Crystal; Case; Functional; Remark; EB(C 1s) (adsorbate-free surface E_vac = 0, calibrated to one experimental line) [eV]
SiO₂(101) (α-cristobalite, single SiOH: 4.9 nm⁻²); "C atom (bonded to 3 H and N; one of 2 alike) of intact adsorbed AlH3(NEtMe2), coverage 0.61 × 10¹⁴ cm⁻²"; r2SCAN ΔSCF on r2SCAN+rVV10 geometries; its lab check passed, but had no case like this; 291.67